Ni12Ge3Te2 (I-4m2) by r2SCAN+rVV10 => density 8.87 g/cm3, energy above the convex hull of competing phases 63 meV per atom, atomization energy per atom 4.66 eV/atom, DOS at the Fermi level 0.35 per eV per atom
Sc2Nb2F13 (P-1) by hybrid DFT (HSE06) => calculated Eg^dir 0.68 eV
tetragonal RuScBa₃AsO₄ (P4/nmm) by r2SCAN+rVV10 => density 5.92 g/cm3, energy above the convex hull of competing phases 130 meV per atom, atomization energy per atom 5.75 eV/atom, DOS at the Fermi level 0.18 per eV per atom
Zr7C3Se6 (C2/m), (001) surface, sites: 2 by RPA, on RPBE's structures => E_ads^RPA(CO) -1.05 eV
rhombohedral Pd₆Eu₂Si (101̄1) surface (R3̄m) by DFT (r2SCAN) => surface energy σ 1.20 J/m^2
rhombohedral GaLuO₃ (R3c) by DFT (r2SCAN) => density 8.71 g/cm3, atomization energy per atom 6.06 eV/atom [measured: GaLuO3 (phase not stated): density = 8.8 g/cm³]
orthorhombic lanthanum oxycyanamide (La₂O₂(CN₂)) (Cmce) by DFT (r2SCAN) => G 42 GPa, Young's modulus E 111 GPa
tetragonal Nb₃₅Ca₅C₃₉ (P4/m) by DFT (LDA) => formation energy from the elements -0.49 eV/atom
orthorhombic Cs₂TeSe₂ (Cmc2₁) by r2SCAN+rVV10 => K0 16 GPa
LiSrCaMg2ScN4 (P21/m) by an estimate of Ce³⁺'s light (r2SCAN+U ΔSCF and a learned potential's force constants, scaled to measurement) => estimated photon energy of 5d → 4f emission from trivalent cerium 1.46 eV
trigonal hafnium tungstate (HfW₂O₈) (P3̄1c) by r2SCAN+rVV10 => net magnetic moment μ 0.00 Bohr magnetons per atom
rhombohedral Sc₆PtLiI₁₂ (43̄1̄1) surface (R3̄) by r2SCAN+rVV10 (remark: may be polar) => surface energy σ 0.30 J/m^2